Computed values

- V_O + 2 N (replacing 2 O beside the vacancy) near the a-InGaZnO$_{4}$/a-SiO$_{2}$ interface (model no. 2), 0.5 Å deep in a-InGaZnO$_{4}$, measured from interface 2: r2SCAN (remark: one site in one model; one charge is only metastable; the defect moves or rebonds away from this site; includes a wider rearrangement of the stack; the same calculation in HSE06 missed its lab check) (0/-1) charge transition level above the VBM of amorphous InGaZnO$_{4}$ 4.10 eV, (0/-2) charge transition level above the VBM of amorphous InGaZnO$_{4}$ 2.57 eV